First-principles data

* clean (001)-oriented C54 TiSi2 surface, Ti atom (bonded to 4 Br, and to 2 Si and 2 Ti of the surface) of intact adsorbed TiBr4, at a coverage of 0.64/nm²: r²SCAN ΔSCF on r²SCAN+rVV10 geometries (remark: its lab check passed, but had no case like this; the thin slab distorts; the surface is metastable, as it has a lower form; partly dissociated, with a bond stretched by over 18%; less sure for a transition metal in a compound) Ti 2p3/2 BE shift from the substrate signal 0.98 eV, initial-state part of BE(Ti 2p3/2) − BE(substrate Ti 2p3/2) 1.31 eV, final-state term of ΔEB(Ti 2p3/2) relative to the substrate peak -0.33 eV
* bare Cu(111) slab, Ti atom (bonded to 4 O, and to Cu of the surface) of intact adsorbed Ti(OMe)4, at a coverage of 1.14/nm²: PBEsol ΔSCF on r²SCAN+rVV10 geometries (remark: not checked against measurements; less sure for a transition metal in a compound) core-level Ti 2p3/2 binding-energy shift (relative to Ti bonded to 4 O in gaseous Ti(OMe)4, after adding the adsorbate-free surface's work function) -1.34 eV
* bare TiN(100), surface Ti atom (bonded to 5 N, and to Cl and W of the adsorbate; level with the adsorbate-free surface's top heavy atom) beside reacted WCl6 (split into Cl4W (on N and Ti) and 2 × Cl (on Ti)), coverage 0.86 per nm²: PBEsol ΔSCF on r²SCAN+rVV10 geometries (remark: its lab check passed, but had no case like this; other products may be lower) Ti 2p3/2 BE shift from the substrate signal 0.05 eV
* bare Ir(111) slab, Ti atom (in Cl3Ti; bonded to 3 Cl, and to 3 Ir of the surface) of the adsorbed product of the step TiCl4 → TiCl3* + Cl*, at a coverage of 0.98/nm²: PBEsol ΔSCF on r²SCAN+rVV10 geometries (remark: not checked against measurements; the product may have lower forms; less sure for a transition metal in a compound) XPS chemical shift of Ti 2p3/2 vs. Ti bonded to 4 Cl in TiCl4(g) (adsorbate-free surface work function added) -3.85 eV